DFT results

crystal & space group & theory & result & experiment \\
\hline
Na2Nb4O11 & Cmm2 & DFT (r2SCAN) & theoretical density 4.46 g/cm3; E_hull (compound itself excluded from the hull) 30 meV per atom; E_coh 6.26 eV/atom & Na2Nb4O11 (C2/c): density = 4.82 g/cm³ (X-ray density) \\
ordered Sc0.5Al0.5N & Pmc21 & DFT (r2SCAN) & calculated energy band gap 3.4 eV & - \\